First-principles data

Within ωB97X-D3(BJ), gaseous CuF(dmap)⁺ (triplet, cation of: (1-dimethylamino-2-propoxo)fluorocopper) (remark: a ground state's spin is unsure; the ion is at best metastable) is found to have a Cu-F distance of 1.734 Å, a Cu-O distance of 1.907 Å, a Cu-N distance of 1.986 Å, a F-Cu-N angle of 103 degrees, a F-Cu-O angle of 169 degrees and a N-Cu-O angle of 88 degrees.
gaseous CuF(NH2) (name: amidofluorocopper) was studied in ωB97X-D3(BJ), where its Cu-F distance equals 1.752 Å, its Cu-N distance equals 1.760 Å and its F-Cu-N angle equals 180 degrees.
Within DFT-r2SCAN, the Cu-F complex (substitutional Cu and off-center substitutional F on two Al sites) in cubic Al (Fm-3m, no. 225) (108-atom host supercell) is found to have a Cu-F distance (in the most stable configuration found) of 2.40 Å.